Simulation summary

crystal  symmetry  method  result
CmI3  R-3, no. 148  r²SCAN+rVV10  hole mass (in the ab plane) 2.8 m_e; hole mass (along c) 0.57 m_e
RbK2Ag3P2  R-3m  r²SCAN+rVV10  hole mass (in the ab plane) 0.56 m_e; hole mass (along c) 1.5 m_e
NpAuCsTe3  Cmcm, no. 63  r²SCAN+rVV10  hole mass (along a) 0.50 m_e; hole mass (along c) 2.6 m_e
Cu(SCN)2 (copper(II) thiocyanate)  P-1, no. 2  r²SCAN+rVV10  hole mass (at 4° from the normal to the bc plane) 1.0 m_e; hole mass (at 4° from b) 2.4 m_e; hole mass (at 2° from the normal to the ab plane) 27 m_e
U3SrBa4O12  C2, no. 5  r²SCAN+U  hole mass (along [101]) 48 m_e
Fr2IBr  R-3m  r²SCAN+rVV10  hole mass (in the ab plane) 5.1 m_e; hole mass (along c) 13 m_e
C11H11ClO3  P2_1, no. 4  r²SCAN+rVV10  hole mass (at 28° from a) 14 m_e; hole mass (along [101]) 18 m_e; hole mass (along b) 31 m_e
Li3Cd2AuO6  C2/m  r2SCAN meta-GGA  hole mass (at 15° from the normal to the ab plane) 1.7 m_e; hole mass (at 15° from a) 2.2 m_e; hole mass (along b) 2.3 m_e
BiBO3 (bismuth orthoborate)  Pna2_1, no. 33  r2SCAN meta-GGA  hole mass (along c) 0.91 m_e; hole mass (along b) 3.0 m_e; hole mass (along a) 3.2 m_e
Rb2TeSe2  Cmc2_1, no. 36  r²SCAN+rVV10  hole mass (along c) 1.0 m_e; hole mass (along a) 1.2 m_e; hole mass (along b) 2.0 m_e
C5H2N2O6U  C2/c  r²SCAN+rVV10  hole mass (along c) 12 m_e
IrCoTi2Li2Ge2  P-4m2, no. 115  r2SCAN meta-GGA  hole mass (in the ab plane) 1.4 m_e; hole mass (along c) 3.2 m_e